Crystal & Space group & Functional & Result \\
\hline
Tl3VO4 & I-42m & r²SCAN & cell volume per atom 21 Å³ per atom \\
Ta$_{7}$Ni$_{16}$Be$_{6}$ & Fm$\bar{3}$m & r²SCAN & calculated E$_{gap}$ 0.0 eV \\